compound & space group & experiment & method & shear modulus [GPa] & Young's modulus [GPa] & Poisson ratio & density [g/cm³] & hydrostatic bulk modulus [GPa] & universal anisotropy index \\
\hline
yttrium scandium nitride (YScN$_{2}$) & R$\bar{3}$m, No. 166 & - & r2SCAN meta-GGA & 140 & 336 & 0.20 & 5.17 & 187 & 0.03 \\
K$_{3}$NS$_{2}$O$_{6}$·H$_{2}$O & P$\bar{1}$, No. 2 & - & r2SCAN meta-GGA & 13.1 & 34.0 & 0.29 & 2.46 & 26.2 & 1.1 \\
barium hafnium tantalum oxide (Ba$_{2}$HfTaO$_{6}$) & Fm$\bar{3}$m, No. 225 & - & r2SCAN meta-GGA & 99.0 & 252 & 0.27 & 8.59 & 183 & 0.25 \\
τ-MnAl & P4/mmm & MnAl (τ (L1_0), P4/mmm): density = 5.2 g/cm³ & r2SCAN meta-GGA & 82.7 & 193 & 0.17 & 4.90 & 94.7 & 1.3 \\